Simulation summary

With PBEsol ΔSCF on r2SCAN+rVV10 geometries, we obtain for an N atom (in C8H25N4Sn; bonded to 2 C and Sn, and to Hf of the surface) of reacted Sn(NMe2)4 (turned into C8H25N4Sn (with H from the slab, on Hf and O)) on hydroxylated m-HfO₂(1̄11) with 2.3 terminal OH, 2.3 bridging OH and 2.3 H₂O per nm² (coverage 0.76 × 10¹⁴ cm⁻²) (remark: its lab check passed, but had no case like this; other products may be lower) a core-level N 1s binding energy (from the vacuum level of the adsorbate-free surface, calibrated to one measured line) of 403.07 eV.

Calculations on outward H diffusion at Ir(111) (initial state: most stable site 2.15–4.3 Å deep, final state: most stable subsurface site down to 2.15 Å, moving atom: the most weakly adsorbed of 6 H per cell (10.3 nm⁻²), others remain adsorbed) with r2SCAN+rVV10 on rescaled rev-vdW-DF2 geometries (remark: not checked against measurements; not the effective barrier, as the route passes a lower minimum that would trap the atom) yield an energy of the saddle point relative to the starting site (without zero-point energy) of 0.29 eV.

Calculations on gaseous NtBu (name: tert-butylnitrene) with binary-encounter-Bethe (BEB) theory on G0W0 levels//ωB97X-D3(BJ) (remark: not checked against measurements) yield a total electron-impact ionization cross section at 12 eV of 0.158 Å², a total electron-impact ionization cross section at 15 eV of 1.13 Å², a total electron-impact ionization cross section at 20 eV of 4.05 Å², a total electron-impact ionization cross section at 30 eV of 8.46 Å², a total electron-impact ionization cross section at 50 eV of 12.2 Å² and a total electron-impact ionization cross section at 70 eV of 13.1 Å².

With r2SCAN+rVV10, we obtain for F₁/h-BN monolayer (single adatom) (remark: this method missed its lab check on barriers) a hopping diffusion barrier in the easiest direction of 0.566 eV.

With PBEsol + non-self-consistent spin-orbit coupling on rescaled r2SCAN geometries, we obtain for a freestanding 1.18-nm-thick (110)-oriented thin film of HfSi₂ (hafnium silicide) [Cmcm] (20-layer slab, Si-terminated on both sides, outermost Si–Si interlayer spacing 0.38 Å before relaxation, transport along [001] at 300 K) (remark: not checked against measurements) a ballistic conductance per width (Fermi level shifted by -0.2 eV) of 4.87 G₀/nm, a ballistic conductance per width (Fermi level shifted by -0.1 eV) of 4.03 G₀/nm, a ballistic conductance per width (Fermi level shifted by +0.1 eV) of 5.00 G₀/nm and a ballistic conductance per width (Fermi level shifted by +0.2 eV) of 4.81 G₀/nm.

With harmonic transition-state theory on rev-vdW-DF2, we obtain for the reaction CO2* → CO* + O* on Ru(10-15) precovered with 8.9 CO per nm² (1.35 nm² cell) (remark: this method missed its lab check on clean surfaces' barriers; the layer rearranges into a higher form than its reference, and a lower one may exist; the search may have missed a lower arrangement of the layer; any barrier to entering the layer is left out) a log10 of the reaction probability per collision from the gas (300 °C, if the layer doesn't block it) of -5.9.

Calculations on Al on Ga's site next to Ca on Ga's site in β-Ga2O3 [C2/m] (charge +1, spin 1, on the Ga site with 6 O at a mean 2.00 Å and the Ga site with 6 O at a mean 2.00 Å, about C1 symmetry, nucleus: Ca with 6 O at 2.12 to 2.31 Å, part of the defect, 2.31 Å from the atom with the most spin) with DD-PBE0 on HSE06 geometries (remark: the isotropic part lacks core polarization) yield an isotropic ⁴³Ca hyperfine coupling a of 2.60 MHz and an axial ⁴³Ca hyperfine coupling b (A∥ = a + 2b) of -0.22 MHz.

With DD-RSH-CAM, we obtain for the Cu_{In} defect in InAl₃As₄ (indium aluminum arsenide) [P4̄3m] (chemically ordered alloy) (remark: may be too deep; this method missed its lab check on levels) an emission width at 300 K (electron capture at charge -1) of 0.23 eV.

Calculations on InSb (F-43m) with Ca on 3.12% of the In sites (4.5×10²⁰ cm⁻³) (periodic array of neutral dopants, at the undoped r2SCAN+rVV10 lattice, no spin-orbit coupling) with TASK on r2SCAN geometries (remark: the same calculation in HSE06 missed its lab check) yield a calculated change in the band gap (undoped host with as many holes in jellium) of 0.003 eV, a rise of the absorption edge (undoped host with as many holes in jellium) of 0.410 eV, an optical effective mass (undoped host with as many holes in jellium) of 0.364 m_e and a unscreened plasma energy (undoped host with as many holes in jellium) of 1.31 eV.

Calculations on an ordered monolayer of the amine C18H39N (R-NH2 → RNH2*, R = octadecyl) on Pt(111) (clean surface) (3.75 × 10¹⁴ molecules/cm², 1 per cell) with optB88-vdW on rev-vdW-DF2 geometries (remark: not checked against measurements; noisy by about 0.05 eV) yield a work function of the uncoated surface of 6.00 eV.

Calculations on the Sc_{Y} defect in bixbyite Y₂O₃ (lowest-energy structure taken separately for each charge) with HSEsol (remark: not checked against measurements) yield a transition level above valence band (+1/0) of 0.22 eV, a pressure coefficient of the transition level's height above the valence band (+1/0) of -9 meV/GPa and a pressure coefficient of the transition level's depth below the conduction band (+1/0) of 36 meV/GPa.

Calculations on a Si monovacancy near the interface between HfSiO₄ and Si(001) (Si side of interface 1 (upper Si(001) face adjoining HfSiO₄), depth 4.6 Å, site with 4 Si neighbors) with DFT-r2SCAN (remark: one site in one model; a nearby site is lower; a lower state of another sort isn't counted; not converged with the cell's size; the same calculation in HSE06 missed its lab check) yield a transition level above valence band of Si (0/-1) of 0.51 eV.

Calculations on a Ru atom (bonded to 8 C, and to 3 Co of the surface) of intact adsorbed (benzene)(1,3-cyclohexadiene)ruthenium on bare Co(0001) (coverage 1.19 per nm²) with r2SCAN on r2SCAN+rVV10 geometries (remark: partly dissociated, with a bond stretched by over 18%) yield a Bader charge of Ru (ground state) of 0.47 e, a Bader charge of Ru (with the core hole, counting its charge) of 0.12 e and an adsorbate's gain of Bader electrons with the core hole (which overstates the charge transfer) of 0.96.

Calculations on an O atom (bonded to 3 In; to 4 In without the defect; 3.02 Å from the defect) at an O vacancy holding one H (charge -1; as H on metal; the missing O was bonded to 3 In; nearest metals In at 1.9 Å, In at 2.0 Å, In at 3.4 Å, In at 3.5 Å and Zn at 3.5 Å) in amorphous In-Zn-O with In:Zn = 5:1 with DFT-r2SCAN (remark: not checked against measurements; a learned potential made the glass; it may ionize in a larger cell; metals trap two of the electrons, and in HSE06 such forms are almost never as stable as charge +1; without the cell's charged background, about 0.2 eV higher per unit of positive charge; with the core hole its sign may differ) yield an initial-state O 1s binding-energy shift (relative to its element's mean in the defect-free film) of -0.70 eV and an initial-state O 1s binding-energy shift (relative to the same atom without the defect) of -0.53 eV.

Calculations on [Cd(C₂H₃O₂)(OH)(H₂O)₃](aq) (distorted trigonal bipyramidal, singlet, ligand bound by 1 carboxyl O; ligand, in any protonation state: acetate) with ωB97M-V/SMD//B3LYP-D4 with no outer waters yield an intrinsic atomic orbital charge on Cd of 1.55 e, an intrinsic atomic orbital charge on the acetate ligand of -0.78 e, a mean intrinsic atomic orbital charge per water ligand of 0.02 e, an intrinsic atomic orbital charge on the hydroxide ligand of -0.82 e and an intrinsic atomic orbital charge on the most positive H of 0.430 e.

With r2SCAN+rVV10, we obtain for a shorted metal-ferroelectric-metal structure of Pca2_1 Hf₀.₅Zr₀.₅O₂(001) with W(110) as top and bottom electrodes (thickness 8 cation planes, ordered alloy, bcc W electrodes strained onto the film, abrupt single-domain, P with respect to cubic fluorite, polarized bottom→top, an extra O atom sitting between cation planes 6 and 7 counted from the bottom, one per 79 Å², no net cell charge, planes counted from the interface the polarization points away from) (remark: not checked against measurements; the added atom left the layer that it was put in) a density of states at the Fermi level in cation plane 1 of 0.098 per eV per cation, a density of states at the Fermi level in cation plane 2 of 0.0046 per eV per cation, a density of states at the Fermi level in cation plane 3 of 0.00024 per eV per cation, a density of states at the Fermi level in cation plane 4 of 1.8e-05 per eV per cation, a density of states at the Fermi level in cation plane 5 of 4.6e-05 per eV per cation and a density of states at the Fermi level in cation plane 6 of 0.00057 per eV per cation.